Calculated properties

## GaSc2Ge (P21/m, no. 11)
DFT (r2SCAN) results
elastic stiffness constant C44: 89.4 GPa
elastic stiffness constant C55: 61.0 GPa
elastic stiffness constant C66: 54.6 GPa
elastic stiffness constant C15: -16.9 GPa
elastic stiffness constant C25: 9.0 GPa
elastic stiffness constant C35: 0.3 GPa

## Ir2ZrScLa (I-4m2, no. 119)
DFT (r2SCAN) results
La-5d N(EF) per eV per La atom: 1.28
La-4f N(EF) per eV per La atom: 0.10
Sc-3d N(EF) per eV per Sc atom: 0.67
Zr-4d N(EF) per eV per Zr atom: 1.06
Ir-5d N(EF) per eV per Ir atom: 0.21

## LaSiBO5 stillwellite (P31, no. 144)
DFT (r2SCAN) results
ΔHf: -3.25 eV atom⁻¹

## NiNbP2 (P63/mmc, no. 194)
DFT (r2SCAN) results
mean atoms-in-molecules (AIM) basin volume for Nb: 13.8 Å³
mean atoms-in-molecules (AIM) basin volume for Ni: 9.9 Å³
mean atoms-in-molecules (AIM) basin volume for P: 16.2 Å³